Simulation summary

## reaction (CH3)2NNH2* → N(CH3)2* + NH2* on Rh(111) precovered with 1.3 hfac per nm², 1.57 nm² cell, hfac: hexafluoroacetylacetonate
r²SCAN+rVV10//rev-vdW-DF2 results
remark: the same calculation in rev-vdW-DF2 missed its lab check on clean surfaces' barriers; the slab's lower magnetic state isn't used
transition-state energy relative to the adsorbed reactant: 0.71 eV

## CH₃OH* → CH₂OH* + H* on Ir(111) already carrying 2.9 × 10¹⁴ CH₂CHCH₂/cm², simulation cell of 1.03 nm² in the surface plane
r²SCAN+rVV10//rev-vdW-DF2 results
remark: the same calculation in rev-vdW-DF2 missed its lab check on clean surfaces' barriers
transition-state energy relative to the adsorbed reactant: 0.75 eV
reverse activation barrier from the separately adsorbed products: 1.07 eV
transition-state energy referenced to the vapour-phase reactant: 0.14 eV

## reaction Mo((CH3)3CN)2Cl2* → Mo(CH3C(CH2)(CH3)N)((CH3)3CN)Cl2* + H* on Mo(110) precovered with 5.7 CH3 per nm², simulation cell of 1.75 nm² in the surface plane
rev-vdW-DF2 results
remark: this method missed its lab check on clean surfaces' barriers; a ligand has nearly left the adsorbed molecule
transition-state energy relative to the adsorbed reactant: 0.88 eV

## reaction Ru(CH2CHCHCH2)(PhEt)* → Ru(cyclo[C(CH2CH2)CHCHCHCHCH])(CH2CHCHCH2)* + H* on Ru(10-15) precovered with 1.2 PhEt per nm², 1.69 nm² cell, PhEt: ethylbenzene
optB88-vdW//rev-vdW-DF2 results
remark: the same calculation in rev-vdW-DF2 missed its lab check on clean surfaces' barriers; an adsorbate's ring lies on the surface, and has nearly left its metal; the barrier may be too high, as the path starts above the reactants' lowest state
transition-state energy relative to the adsorbed reactant: 1.08 eV

## reaction Ru(CO)* → Ru* + CO* on Al-terminated RuAl(100) precovered with 16.7 O per nm², simulation cell of 1.07 nm² in the surface plane
RPBE//rev-vdW-DF2 results
remark: the surface itself rearranges; the layer rearranges into a lower form than its reference; the layer has a lower arrangement that the search missed; counts from the reactant's rearranged layer; the top may be too high, as its layer is in a higher form than the reactant's; only an estimate, as no saddle converged
transition-state energy relative to the adsorbed reactant: 1.54 eV

## surface AlH(CH₃)₂ splitting into AlH(CH₃) and CH₃, all adsorbed, on Al/Ni-terminated NiAl(110) precovered with 7.5 Cl per nm², simulation cell of 0.94 nm² in the surface plane
RPBE//rev-vdW-DF2 results
remark: the layer rearranges into a higher form than its reference, and a lower one may exist
transition-state energy relative to the adsorbed reactant: 0.38 eV